Simulation summary

Compound & System & Theory & Remark & Principal ⁶⁹Ga hyperfine value (smallest in size) [MHz] & Principal ⁶⁹Ga hyperfine value (middle in size) [MHz] & Principal ⁶⁹Ga hyperfine value (largest in size) [MHz] \\
\hline
beta-Ga2O3 & Ga interstitial complexed with Mg at the Ga position, charge +1, spin 1/2, on the Ga site with 6 O at a mean 2.00 Å, about C1 symmetry, nucleus: Ga with 4 O at 1.82 to 2.02 Å and 1 Ga at 2.48 Å, part of the defect, 2.48 Å from the atom with the most spin & DFT-HSE06 & this charge is never the stable one; the isotropic part lacks core polarization & 701 & 708 & 846 \\